{"compound": "orthorhombic ZnGeN2", "method": "r2SCAN meta-GGA", "hydrogenic donor binding energy [meV]": 29.4, "effective donor Bohr radius aD [angstrom]": 24.4, "static dielectric constant for point-charge screening": 10.0}
{"compound": "pyrite-type CdS2", "method": "r2SCAN+rVV10", "hydrogenic donor binding energy [meV]": 58.5, "effective donor Bohr radius aD [angstrom]": 9.9, "static dielectric constant for point-charge screening": 12.6}
{"compound": "ordered Sn0.875Ge0.125O2", "space_group": "Immm", "method": "r2SCAN meta-GGA", "hydrogenic donor binding energy [meV]": 25.2, "effective donor Bohr radius aD [angstrom]": 23.9, "static dielectric constant for point-charge screening": 11.9}
{"compound": "orthorhombic Ca2Ge", "method": "r2SCAN meta-GGA", "hydrogenic donor binding energy [meV]": 8.9, "effective donor Bohr radius aD [angstrom]": 31.9, "static dielectric constant for point-charge screening": 24.5}
{"compound": "α-BaZn2As2", "space_group": "Pnma", "method": "r2SCAN meta-GGA", "hydrogenic donor binding energy [meV]": 12.2, "effective donor Bohr radius aD [angstrom]": 24.9, "static dielectric constant for point-charge screening": 22.6}
{"compound": "MgAl2SiN4", "space_group": "Pmn21", "method": "r2SCAN meta-GGA", "hydrogenic donor binding energy [meV]": 79.6, "effective donor Bohr radius aD [angstrom]": 11.0, "static dielectric constant for point-charge screening": 8.2}
{"compound": "RbLaCdS3", "space_group": "Cmcm", "method": "r2SCAN+rVV10", "hydrogenic donor binding energy [meV]": 57.57, "effective donor Bohr radius aD [angstrom]": 12.2, "static dielectric constant for point-charge screening": 10.6}
{"compound": "Zn5Al2S8", "space_group": "I-4m2", "method": "r2SCAN+rVV10", "hydrogenic donor binding energy [meV]": 53.4, "effective donor Bohr radius aD [angstrom]": 16.4, "static dielectric constant for point-charge screening": 8.2}